Simulation summary

rev-vdW-DF2 run on Mo(110) (clean surface), ordered monolayer of the phosphonic acid C7H9O3P (R-PO(OH)2 → RPO3H* + ½ H2, R = benzyl), areal density 3.58 nm⁻², 1-molecule supercell (remark: not checked against measurements) finished: average reaction energy per adsorbate (uncoated surface and gas as reference, negative = favourable) = -3.08 eV, grafting energy per unit area from the vapour onto the ungrafted surface (negative = favourable) = -11.0 eV/nm², work function of the bare surface = 4.83 eV
r2SCAN meta-GGA run on Hf0.5Zr0.5O2:(La,Cl) in the polar Pca2₁ phase, 6.25% cation-site La and 3.12% anion-site Cl, zero stress, single Hf15Zr15La2O62Cl2 SQS, homogeneous polarization switching via Pbcm, O ions crossing the cation planes (remark: not checked against measurements) finished: polarization switching barrier = 112.9 meV per formula unit, ΔE between final and initial polarization states, E_final − E_initial, with dopants kept on their original sites = 11.1 meV per formula unit, half of the polarisation reversal 2P_s along the c-axis = 60.6 μC/cm2
DD-PBE0 on HSE06 geometries run on monoclinic ZrO2 in P21/c, Ga on Zr's site, charge +2, spin 3/2, about C1 symmetry, nucleus: O with 3 Zr at 2.06 to 2.14 Å, 4.72 Å from the atom with the most spin (remark: a lower, rearranged state exists) finished: a_iso(¹⁷O) = -2.83 MHz, ¹⁷O anisotropic hfi parameter (A∥ − a)/2 = -3.92 MHz, oxygen-17 quadrupole coupling constant (QCC) = -0.64 MHz, ∫(ρ↑ − ρ↓) dV over the atom's Voronoi cell = 0.069 electrons
r²SCAN+rVV10//rev-vdW-DF2 run on surface reaction CCH2CHCCCHCHC* + O* ⟶ CCHCHCCCHCHC* + OH* on the Ir(100) slab (remark: the same calculation in rev-vdW-DF2 missed its lab check; a much lower path may exist) finished: transition-state energy relative to the separately adsorbed reactants = 1.56 eV
ωB97M-V/SMD//B3LYP-D4 run on aqueous reaction in which H2O2 combined with HF oxidizes the silicon–silicon bond of SiHF2-SiH3 (a molecular model of silicon), multi-step oxidation pathway, 3 extra explicit waters, 1 mol L⁻¹ pre-associated etchant (remark: this method missed its lab check) finished: Gibbs free energy of association of the separated reactants into the reactant complex at 25 °C = 19.3 kJ mol⁻¹, G_rel of the intermediate (adduct, 25 °C, separated reactants as reference) = 36.1 kJ mol⁻¹, ΔG of the second saddle point relative to separated reactants, 2 new Si-O bonds, Si-Si and O-O bond rupture, 25 °C = 58.2 kJ mol⁻¹, Gibbs free energy of the product complex relative to the separated reactants at 25 °C = -552.8 kJ mol⁻¹
RPBE//rev-vdW-DF2 run on reaction cod* → cyclo[CCH2CH2CHCHCH2CH2CH]* + H* on Al/Cu-terminated θ-CuAl2(101), cod: 1,5-cyclooctadiene (remark: the reactant is unbound in this method, so this means little) finished: E_TS − E_IS, with the adsorbed reactant as initial state = 1.33 eV
r2SCAN meta-GGA run on cobalt aluminide (CoAl) in #221, Br_i migration (remark: not checked against measurements; run without spin, though r2SCAN would give the crystal moments; the small cell strains the interstitial, raising its energy; the small cell strains the saddle, raising its energy) finished: migration energy for three-dimensional diffusion excluding zero-point energy = 0.49 eV, ZPE-corrected migration barrier for 3D diffusion = 0.48 eV
HSE06 hybrid DFT run on sinoite (disilicon dinitride oxide), substitutional nickel on the silicon site (NiSi), charge 0, spin 2, about C1 symmetry, nucleus: Si with 1 O at 1.61 Å and 3 N at 1.71 to 1.76 Å, 3.1 Å from the atom with the most spin (remark: the isotropic part lacks core polarization) finished: ²⁹Si isotropic hf coupling (A_xx + A_yy + A_zz)/3 = 7.14 MHz, axial component b of the ²⁹Si hyperfine tensor (A∥ = a + 2b) = -0.29 MHz
r²SCAN+rVV10//rev-vdW-DF2 run on SiH2CH3 adsorbed on the Si-terminated Mo3Si(110) surface pre-covered by 17.7 Mo nm⁻², A = 1.35 nm² (remark: the same calculation in rev-vdW-DF2 missed its lab check on clean surfaces; an adsorbed state may be short-lived) finished: formation energy w.r.t. CH4(g) + SiH4(g) + H2(g) = -1.87 eV, adsorption energy difference from the bare surface (positive if weaker) = -0.67 eV
RPBE at r²SCAN's lattice run on zinc oxide (ZnO), nitrogen–fluorine defect pair (NO–FO), Cs-symmetric defect, net charge +1 finished: ⟨d(N–Zn)⟩ over 2 Zn neighbors of the defect N = 1.901 Å, ⟨d(F–Zn)⟩ over 3 Zn neighbors of the defect F = 2.143 Å
HISS run on oxygen vacancy with an added hydrogen atom near the interface of amorphous HfO2 deposited on monolayer WS2, 1.1 Å from interface 1 on the amorphous HfO2 side (remark: one site in one model; shallow levels aren't counted; the passivant doesn't stay bonded at the defect; includes a wider rearrangement of the stack) finished: stable defect charge at E_F = E_V of 1L-WS2 = 3 e, thermodynamically stable charge state q at E_F = E_c of monolayer WS2 = 1 e
ωB97M-V/C-PCM//B3LYP-D4 run on edge-site SiF2-Si bond of a Si10 cluster model of H-terminated Si(100), oxidized in water by a H2O2 + HCl mixture, multi-step oxidation pathway, 3 extra explicit waters, 1 mol L⁻¹ pre-associated etchant (remark: this method missed its lab check; in ωB97M-V/SMD it lies below a neighboring minimum, so is no barrier from that side) finished: Gibbs free energy of the first transition state (Si-O bond formation and H transfer) relative to the separated reactants at 25 °C = 65.9 kJ mol⁻¹
a mean-field microkinetic model on r²SCAN+rVV10//rev-vdW-DF2 (worse than guessing on published processes) run on Pt growth on Pt(111) by thermal ALD with alternating pulses of Pt(acac)2 and O3, doses: 10 Pa for 2 s then 100 Pa for 10 s, with 5 s purges, acac: acetylacetonate (remark: this model missed its lab check; the model has no sink for the precursor's carbon, so any that stays limits growth; saturation is unsure, as dense layers rebuild the surface) finished: T_low of the atomic layer deposition window, scanned from 50 to 400 °C = 175 °C
HSE06 hybrid DFT run on substitutional Fe on an In site near the amorphous HfO2/amorphous In3GaZn2O8 interface, 6-coordinated site (all O) in amorphous In3GaZn2O8, 0.7 Å away from interface 2 (remark: one site in one model; the glass itself may hold the carrier; includes a wider rearrangement of the stack; not converged with the cell's size) finished: thermodynamic charge-state transition energy (+2/+1) measured from the valence band top of amorphous In3GaZn2O8 = 0.17 eV, E_C − E_t (+2/+1, a-In3GaZn2O8) = 2.10 eV, thermodynamic charge-state transition energy (+2/+1) measured from the valence band top of amorphous HfO2 = 0.16 eV, E_C − E_t (+2/+1, a-HfO2) = 5.40 eV
r²SCAN+rVV10 with HSE06 band edges run on Al2SbAs in P-4m2, interstitial Fe, an ordered alloy (remark: a lower state may be missing; spin-orbit coupling matters here, and is left out; less sure for a partly filled d or f shell) finished: trap level E_t − E_v (+1/0) = 1.12 eV, donor ionization energy (+1/0) = 0.21 eV
r2SCAN meta-GGA run on silicon carbide (SiC) in #186, Si-site Cr at the C core of the vacancy-type Frank partial dislocation, polytype 4H, Burgers vector b = 1/4[0001], line sense ⟨11-20⟩, fault lying in (0001), best core structure located, defects 12.3 Å apart along the core (remark: this method missed its lab check in Si) finished: dislocation binding energy of the defect with charge 0, positive if attractive = 1.55 eV, dislocation binding energy of the defect with charge -1, positive if attractive = 2.20 eV
r²SCAN-D4/SMD//B3LYP-D4 run on reaction of the HF2⁻ anion with SiF3–OSiF3 (model compound for SiO2) that cleaves the Si–O linkage in water, extra explicit waters: 3, etchant: 1 M, mechanism: associative (remark: this method missed its lab check; no saddle was found, so a constrained structure stands in for it) finished: G_rel of the 1st TS (forming Si–F bond, 25 °C, zero at separated reactants) = 17.5 kJ mol⁻¹
optB86b-vdW on r²SCAN geometries run on ditungsten carbide (W2C) in #162, beryllium diffusion via vacancies, W-substitutional, in a pair with V_W, rich limits at Δμ_i = 0 or zero vacancy formation energy, whichever is reached first, without other compounds (remark: the same calculation in r2SCAN missed its lab check; diffusion in real samples may be far faster) finished: W-rich activation energy for diffusion via equilibrium vacancies = 4.00 eV, C-rich activation energy for diffusion via equilibrium vacancies = 3.92 eV
PBEsol ΔSCF on r²SCAN+rVV10 geometries run on hydrogen-passivated Si0.5Ge0.5(100)-2×1 surface (one H on each dimer atom), C atom (in C2H6Ga; bonded to 3 H and Ga; one of 2 alike) of the adsorbed product of the step Si-H* + GaMe3 → Si-GaMe2* + CH4, areal coverage of 0.82 per square nanometer (remark: its lab check passed, but had no case like this; one random arrangement of the alloy; the product may have lower forms) finished: E_B(C 1s) (adsorbate-free surface E_vac = 0, calibrated to one experimental line) = 288.59 eV
binary-encounter-Bethe (BEB) theory on G0W0 levels//ωB97X-D3(BJ) run on gaseous SrCp, name: (cyclopentadienyl)strontium (remark: not checked against measurements) finished: electron-impact TICS at 8 eV = 2.32 Å², electron-impact TICS at 10 eV = 4.06 Å², electron-impact TICS at 12 eV = 5.54 Å², electron-impact TICS at 15 eV = 7.79 Å², electron-impact TICS at 20 eV = 11.1 Å², electron-impact TICS at 30 eV = 15.1 Å²
harmonic transition-state theory on optB88-vdW//rev-vdW-DF2 run on the reaction Ti(CH3CH(CH3)O)* → Ti(CH3C(CH3)O)* + H* on Si/Ti-terminated C54-TiSi2(131) (axes a < b < c) (remark: the same calculation in rev-vdW-DF2 missed its lab check on barriers) finished: log10 of the forward rate coefficient in s⁻¹ at 200 °C = 3.7, log10 of the forward rate coefficient in s⁻¹ at 300 °C = 5.3, log10 of the forward rate coefficient in s⁻¹ at 400 °C = 6.4, log10 of the backward rate constant in site⁻¹ s⁻¹ at 300 °C and unit coverages = 7.4
r2SCAN meta-GGA run on CuAu-I ordered InGaAs2 in P-4m2, Be on Ga's site next to interstitial H, In and Ga in alternate (001) planes (the real alloy is mostly random), charge 0, atom: Be with 3 As at 2.22 to 2.25 Å, part of the defect finished: Be Bader charge q (ground state) = 1.55 e
PBEsol ΔSCF on HSE06 geometries run on monoclinic HfO2(001) film on an amorphous SiO2 substrate, O atom (bonded to 1 Si at 1.58 Å and 1 Hf at 2.03 Å with an angle of 114°; 3.2 Å from the defect's centre; 0.3 Å into the amorphous SiO2 from the interface) at an O vacancy with 2 Al in place of 2 Hf beside it (charge 0; 1.3 Å into the monoclinic HfO2 from the interface) in a stack (remark: atoms' shifts narrowly missed their lab check; one small model of the interface; includes this model's interface dipole) finished: ΔBE of O 1s (reference: mean line inside monoclinic HfO2, defect absent) = -0.03 eV, initial-state contribution to the O 1s core-level shift relative to the average line inside defect-free monoclinic HfO2 = -0.88 eV, final-state contribution to the O 1s core-level shift relative to the average line inside defect-free monoclinic HfO2 = 0.85 eV
HISS run on hexagonal lanthanum oxide in #164, substitutional tin on the lanthanum site (SnLa), N↑ − N↓ equivalent to 0 μB at q = +1 and 1 μB at q = 0, higher-lying local minimum at q = +1 (remark: one charge is never the lowest (negative U); the host also self-traps holes; such barriers missed their lab check, and real ones can be far lower) finished: classical hole trapping barrier from configuration-coordinate potential energy curves, defect charge 0 before capture = 1.03 eV, ΔE_b for h⁺ capture (Marcus), initial charge state 0 = 0.62 eV
CCSD(T)//ωB97X-D3(BJ) run on the gas-phase dissociative electron attachment e⁻ + Mo(NMe2)2 → Mo(NMe2) + NMe2⁻ (remark: not checked against measurements) finished: thermochemical threshold E_th(0 K) = 2.85 eV
r2SCAN meta-GGA run on amorphous Ga-Zn mixed oxide with a molar Ga-to-Zn ratio of 1:2, Ga atom (bonded to 4 O; 2.29 Å from the defect) at interstitial H (charge -1; as a hydroxyl; nearest metals Ga at 2.3 Å, Zn at 2.4 Å, Zn at 2.6 Å, Zn at 2.7 Å and Zn at 3.0 Å) (remark: not checked against measurements; a learned potential made the glass; metals trap two of the electrons, and in HSE06 such forms are almost never as stable as charge +1; includes a lasting rearrangement of the glass; without the cell's charged background, about 0.2 eV higher per unit of positive charge; with the core hole its sign may differ) finished: ΔE_B(Ga 1s, initial state) with respect to the pristine-film Ga average = 0.28 eV, initial-state gallium 1s core-electron binding energy minus that of the same atom without the defect = 0.47 eV
rev-vdW-DF2 run on SiHI* → SiI* + H* on Si/Ti-terminated Ti5Si3(0001) (remark: not checked against measurements; the program warned about an electronic state) finished: surface reaction energy ΔE, each adsorbate in its own cell = -0.58 eV
LAK on r²SCAN geometries run on amorphous form of Ga2O3, Ga atom (bonded to 5 O; 3.66 Å from the defect) at an O vacancy holding two H (charge 0; as two H on metals; the missing O was bonded to 3 Ga; nearest metals Ga at 1.9 Å, Ga at 2.2 Å, Ga at 2.6 Å, Ga at 2.7 Å and Ga at 2.9 Å) (remark: such values missed their lab check; a learned potential made the glass) finished: ⁷¹Ga quadrupole coupling constant (C_Q) = 23.2 MHz
RPBE//rev-vdW-DF2 run on dissociation of CH3CH2CH2CH3* into CH3CH2CH2CH2* and H* on the Si-terminated TiSi(210) surface (lattice parameters b < c < a) finished: apparent activation energy relative to the gas-phase reactant = 1.65 eV
r2SCAN meta-GGA run on amorphous Ga-Zn oxide (Ga:Zn = 2:1), Zn atom (bonded to 4 O; 3.87 Å from the defect) at an O vacancy (charge 0; the missing O was bonded to 2 Ga and 1 Zn; nearest metals Ga at 1.2 Å, Ga at 1.5 Å, Zn at 2.7 Å, Ga at 3.5 Å and Zn at 3.6 Å) (remark: not checked against measurements; a learned potential made the glass; includes a lasting rearrangement of the glass; with the core hole its sign may differ) finished: ΔE_B(Zn 1s, initial state) with respect to the pristine-film Zn average = 0.12 eV, initial-state zinc 1s core-electron binding energy minus that of the same atom without the defect = 0.07 eV
r²SCAN+rVV10 run on a free-standing (010) film of 2 cation layers cut from polar orthorhombic (Pca21) HfO2, polar axis c, with 2 H2O taken up on each face per 26 Å² cell (remark: not checked against measurements) finished: E_form from bulk monoclinic P21/c and free molecular H2O at 0 K = -60.6 meV per cation
transition-state theory on r²SCAN+rVV10 run on Ti/ML-WS2 (single adatom) at 1.5% biaxial tension (remark: this method missed its lab check on barriers) finished: k_hop per path along the easiest direction (T = 25 °C) = 280000 s⁻¹, k_hop per path along the easiest direction (T = 100 °C) = 9.9e+06 s⁻¹, k_hop per path along the easiest direction (T = 250 °C) = 5.7e+08 s⁻¹, k_hop per path along the easiest direction (T = 400 °C) = 5.4e+09 s⁻¹